{"compound": "hcp Ar", "space_group": "P63/mmc", "system": "at 8 GPa", "method": "HSE06+D3", "theoretical band gap [eV]": 11.28, "measured": "Ar (fcc, Fm-3m) at ambient pressure: band gap 14.2 eV"}
{"compound": "face-centered tetragonal In", "system": "-1.5% biaxial strain parallel to (100)", "method": "OFR2", "theoretical band gap [eV]": 0.00, "measured": "unstrained In (I4/mmm): band gap 0 eV (a metal, no gap)"}